Simulation summary

| compound | space group | system | theory | result |
|---|---|---|---|---|
| Nb2NiAl3 | R-3m | - | DFT (PBEsol) | density of states N(E) averaged over approximately EF ± 0.2 eV 0.625 states/eV per atom; polycrystalline shear modulus in the Voigt-Reuss-Hill approximation 112.7 GPa; aggregate Young's modulus Y (VRH) 276.4 GPa; stiffness matrix element C11 316.3 GPa; stiffness matrix element C12 72.22 GPa; stiffness matrix element C13 105.7 GPa |
| delta-Pd₂Al₃ | - | +2% biaxial strain in the (11-20) plane | MVS | density of states N(E) averaged over approximately EF ± 0.2 eV 0.224 states/eV per atom |
| titanium monosulfide (TiS) | P-6m2 | +1.5% shear strain between [1-100] and [0001] | HSE06 hybrid DFT | density of states N(E) averaged over approximately EF ± 0.2 eV 0.102 states/eV per atom; strain energy per atom 1.612 meV/atom; shearing stress 2.378 GPa |
| Mg₃GaC | Pm-3m | - | HSE06 hybrid DFT | density of states N(E) averaged over approximately EF ± 0.2 eV 0.289 states/eV per atom; polycrystalline shear modulus in the Voigt-Reuss-Hill approximation 43.45 GPa; aggregate Young's modulus Y (VRH) 107.4 GPa; stiffness matrix element C11 131.2 GPa; stiffness matrix element C12 36.07 GPa; stiffness matrix element C44 40.92 GPa |
| D022 VNi₃ | - | - | r2SCAN+rVV10 | density of states N(E) averaged over approximately EF ± 0.2 eV 0.607 states/eV per atom; average Fermi velocity 2.935 10⁵ m/s; polarization-averaged intraband plasma energy 3.924 eV; free-carrier plasma energy in the ab plane 3.903 eV; c-axis Drude plasma frequency 3.965 eV; direction-averaged ρλ 12.09 10⁻¹⁶ Ω m² |
| TiTaInC | P-6m2 | on the lattice of TiVInC | r2SCAN+SOC | density of states N(E) averaged over approximately EF ± 0.2 eV 0.309 states/eV per atom |
| tantalum diphosphide (TaP₂) | P6/mmm | - | r2SCAN meta-GGA | density of states N(E) averaged over approximately EF ± 0.2 eV 0.600 states/eV per atom; average Fermi velocity 6.903 10⁵ m/s |
| TaNbGe | I4mm | - | r2SCAN meta-GGA | density of states N(E) averaged over approximately EF ± 0.2 eV 0.466 states/eV per atom; average Fermi velocity 5.079 10⁵ m/s; polarization-averaged intraband plasma energy 4.679 eV; free-carrier plasma energy in the ab plane 4.209 eV; c-axis Drude plasma frequency 5.498 eV; direction-averaged ρλ 13.61 10⁻¹⁶ Ω m² |
| VIr₂Ga | Fm-3m | - | DFT-LDA | density of states N(E) averaged over approximately EF ± 0.2 eV 1.330 states/eV per atom; average Fermi velocity 1.676 10⁵ m/s; spin polarisation in the vicinity of the Fermi level 46.88 %; highest spin magnetic moment among all atomic sites 1.112 μ_B |
| Sc₂PdAl₃ | R-3m | - | HSE12s | density of states N(E) averaged over approximately EF ± 0.2 eV 0.567 states/eV per atom |
| Sc₂TiRu₃Si₃ | Amm2 | - | AM05 | density of states N(E) averaged over approximately EF ± 0.2 eV 0.372 states/eV per atom |
| SrAgPt₂Sn | I-4m2 | - | optB88-vdW | density of states N(E) averaged over approximately EF ± 0.2 eV 0.452 states/eV per atom |
| In2GaNSb2 | P3m1 | +3% biaxial strain in the (11-20) plane | OFR2 | density of states N(E) averaged over approximately EF ± 0.2 eV 0.221 states/eV per atom |
| SnPtS₂Te₂ | P3m1 | +2% biaxial strain in the (0001) plane | SCAN | density of states N(E) averaged over approximately EF ± 0.2 eV 0.310 states/eV per atom |
| HgCu₄ | I4/m | -2% uniaxial strain along [110] | r2SCAN meta-GGA | density of states N(E) averaged over approximately EF ± 0.2 eV 0.273 states/eV per atom; strain energy per atom 0.953 meV/atom; tension-positive uniaxial stress -0.939 GPa |
| TiMoCu | P4/nmm | -0.75% biaxial strain in the (100) plane | HSE06 hybrid DFT | density of states N(E) averaged over approximately EF ± 0.2 eV 0.378 states/eV per atom |
| Zr₄AsC₂S | P-6m2 | - | HSE06 hybrid DFT | density of states N(E) averaged over approximately EF ± 0.2 eV 0.325 states/eV per atom |
| WC-type tungsten mononitride | - | - | SCAN | density of states N(E) averaged over approximately EF ± 0.2 eV 0.477 states/eV per atom; average Fermi velocity 7.586 10⁵ m/s |
| Ca₂Ag₃La | P4/mmm | - | r2SCAN meta-GGA | density of states N(E) averaged over approximately EF ± 0.2 eV 0.791 states/eV per atom; polarization-averaged intraband plasma energy 4.604 eV; free-carrier plasma energy in the ab plane 4.829 eV; c-axis Drude plasma frequency 4.120 eV; direction-averaged ρλ 12.88 10⁻¹⁶ Ω m²; basal-plane resistivity scaling figure of merit (ρ0λ) 11.95 10⁻¹⁶ Ω m² |
| BaMg₆In₂ | P4/mmm | - | HSE06 hybrid DFT | density of states N(E) averaged over approximately EF ± 0.2 eV 0.347 states/eV per atom |
| TaNi₄Al₅ | P4/mmm | - | mBEEF | density of states N(E) averaged over approximately EF ± 0.2 eV 0.366 states/eV per atom |
| Mo₃Pt₂Cu₃ | P-4m2 | - | r2SCAN meta-GGA | density of states N(E) averaged over approximately EF ± 0.2 eV 0.590 states/eV per atom |
| Mg₄LaGa₃ | P4/mmm | - | r2SCAN+SOC | density of states N(E) averaged over approximately EF ± 0.2 eV 0.348 states/eV per atom |
| Sc₂GeTe₄ | R-3m | - | r2SCAN+D3(BJ) | density of states N(E) averaged over approximately EF ± 0.2 eV 0.738 states/eV per atom |